Simulation summary

| Crystal | Space group | Case | Functional | Remark | Result |
|---|---|---|---|---|---|
| hydroxylated α-Al₂O₃(0001) (15.3 bridging OH/nm²) | - | band of the bend of OH bonded to two Al (the highest in wavenumber of 3 such; one mode per cell) at the reacting site after the step O-H* + (O)2MoF4* → (O)3MoF3* + HF (earlier: MoF6 binds at O-H and loses F as HF, then the grafted group loses F as HF to another O-H), 1.4 nm² surface cell | PBEsol | not checked against measurements; the product may have lower forms | per-cell infrared absorption intensity for light polarized normal to the surface 6.0 km/mol |
| α-cristobalite SiO2(101) with 4.9 single silanols per nm² | - | band of the symmetric C-H stretch of CH3 bonded to Si (2 modes per cell) at the reacting site after the step O-H* + SiMe3(OMe) → O-SiMe2(OMe)* + CH4, 1.6 nm² cell | PBEsol | the product may have lower forms | average interatomic distance in the bonds that stretch 1.103 angstrom |
| unpassivated, adsorbate-free Si(001) surface, 2×1 | - | reaction PH2C(CH3)3(g) → PHC(CH3)3* + H* (dissociative adsorption) at facing atoms of two dimer rows (bare Si and bare Si), 2.36 nm² supercell | r²SCAN+rVV10 | not checked against measurements; a state with two lone dangling bonds may have a lower, spin-polarized form | product energy referenced to the separated reactants -2.28 eV |
| 3C-SiC | F4̄3m, no. 216 | silicon vacancy complexed with a tin dopant on a silicon site, in the energetically most favorable arrangement on its migration route | r²SCAN | not checked against measurements | relaxation volume in charge state +1 with the Fermi level at the valence band maximum -1.7 Å3; V_rel (q = +1, E_F = CBM) -2.2 Å3 |
| a 4-layer stack of GaSe in AbbA BccB CaaC AccA stacking | - | sites lettered from the bottom, anions in capitals | LDA | not checked against measurements; the LDA lacks long-range dispersion | interlayer binding energy E_b per interface 8.85 meV/Å² |
| Ge₄Se₃S | P1̄, no. 2 | antimony dopant on a sulfur site, ordered alloy | HSE06 | a further charge may be stable; not checked against measurements | maximum stable charge state 0.00 e; minimum stable charge state -1 e |
| I elimination from adsorbed SiH₂I₂ to adsorbed SiH₂I on Si-terminated PtSi(011) (lattice axes b < a < c) carrying 5.1 F/nm² | - | supercell area of 1.58 nm² | RPBE//rev-vdW-DF2 | the barrier may be too high, as the path starts above the reactants' lowest state; the surface itself rearranges; the layer rearranges into a higher form than its reference, and a lower one may exist; it binds differently on the clean surface | ΔE_a,app (covered − clean), with gas-phase reference states 1.34 eV |
| monoclinic HfO₂ | P2₁/c, no. 14 | lutetium dopant on a hafnium site complexed with an aluminum dopant on a hafnium site, charge -2, atom: O with 1 Al at 1.86 Å, 1 Hf at 2.07 Å and 1 Lu at 2.21 Å, 1.9 Å from the defect | r²SCAN ΔSCF | such values missed their lab check | O 1s BE shift referenced to the same crystallographic site in the pristine host -0.93 eV; ΔE_B(O 1s) relative to the perfect-crystal O site average -1.18 eV; O 1s BE shift due to initial-state effects, relative to the same lattice site in the pristine bulk -1.07 eV; final-state contribution to the O 1s core-level shift relative to the same site in the perfect crystal 0.14 eV |
| diffusion of the Ni self-interstitial along the coincidence interface of Si-terminated NiSi2(111) with N-terminated TiN(111) | - | domain-matched at 7:12 surface unit cells, 10.9° twist, TiN carrying strains of -2.8% and -2.8% | RPBE | the same calculation in r2SCAN missed its lab check; an idealized interface | migration barrier along [1̄01] 1.09 eV; migration barrier along [12̄1] 1.09 eV |
| monoclinic Ga₂O₃ | - | interstitial hydrogen atom complexed with a carbon dopant on an oxygen site, 3-fold Ga-coordinated O site, mean distance 1.91 Å, total magnetic moment 1 μB for q = 0 and 0 μB for q = -1 | HSE06 | one charge is never the lowest (negative U); the host also self-traps holes; such barriers missed their lab check, and real ones can be far lower | hole capture barrier from Marcus theory (initial charge state -1) 0.40 eV |
| Pd at the Σ3 (112)[1-10] symmetric tilt grain boundary in fcc Rh | - | most stable site, one solute atom per 0.71 nm² | r²SCAN | - | shortest Pd–Rh interatomic distance involving the solute 2.67 angstrom; q_Bader of the Pd solute -0.07 e; Pd solute Voronoi volume 15.2 Å3 |
| hexagonal La₂O₃ | - | germanium dopant on a lanthanum site, charge -2, spin 1/2, about C1 symmetry, nucleus: O with 5 La at 2.39 to 2.81 Å, 3.43 Å from the atom with the most spin | PBEsol on HSE06 geometries | this charge is never the stable one | ¹⁷O A_iso -7.54 MHz; anisotropic ¹⁷O hyperfine coupling constant b (A∥ = a + 2b) -2.41 MHz; nuclear quadrupole coupling constant of ¹⁷O 1.42 MHz; Voronoi spin population of the atom 0.024 electrons |
| Mo | Im-3m | cleavage through a sheet of interstitial F in the (100) plane, 2.52 F per nm² or 1 per 4 primitive cells of the plane, neutral cell, cut between atomic planes 1.58 Å apart | r²SCAN | r2SCAN probably overstates the clean faces' magnetism | maximum local magnetic moment at a rigid opening of 2.2 Å 0.62 μB; largest site magnetic moment with the two halves moved rigidly far apart 0.72 μB |
| a-InZnO (In:Zn = 1:3) | - | O atom (bonded to 1 In and 3 Zn; 3.05 Å from the defect) at an O vacancy (charge +2; the missing O was bonded to 1 In and 3 Zn; nearest metals Zn at 2.2 Å, Zn at 2.4 Å, Zn at 2.4 Å, In at 2.6 Å and Zn at 3.1 Å) | HSE06 on r²SCAN geometries | such values missed their lab check; a learned potential made the glass | ¹⁷O C_Q 3.12 MHz |
| wurtzite GaN | - | gallium vacancy complexed with a boron dopant on a gallium site, charge -1, C1 symmetry, local vibrational mode: the highest of 6 found about its light atoms | RPBE at r²SCAN's lattice | - | mode frequency (harmonic) 820 1/cm |
| S substituting for Si at the coincidence interface of C54 TiSi₂(001) with N-terminated TiN(111) | - | 1 solute atom/1.38 nm², supercell matching 7:19 surface cells, rotation θ = 4.2°, ε(TiN) = -3.1%, -3.6%, with a < b < c | r²SCAN | not checked against measurements; an idealized interface, with no sites tried inside the TiN | ΔE_seg for the lowest-energy segregation site, bulk TiSi₂ substitutional reference (negative = attractive) -0.70 eV |